Compound  Space group  Case  Theory  Remark  Result
monoclinic WO3 (tungsten(VI) oxide)  P21/c  substitutional H on the O site (H_O), occupying 4e with 2 W neighbours at an average 1.91 Å  r2SCAN with HSE06 band edges  a lower state may be missing; a further charge may be stable; this method missed its lab check  most positive thermodynamically stable charge state 1 e; minimum stable charge state 0.00 e
densified a-SiO2  -  one He atom, lowest-energy site in one cell, centered 3.02 Å from the nearest atom of the pristine glass, shortest contact He–O 3.03 Å  rev-vdW-DF2 on r2SCAN+rVV10 geometries  not checked against measurements; the glass is a bond-switching model  E(host + dissolved gas) − E(host) − E(free gas) -0.07 eV